Computed values

1. PtRhScY(110) [P4mm, no. 99], d_slab = 9.4 Å: HSE12s vacuum work function 3.64 eV
2. SnHfSc(100) [P4/nmm, no. 129], d_slab = 10.5 Å: r2SCAN+SOC vacuum work function 3.80 eV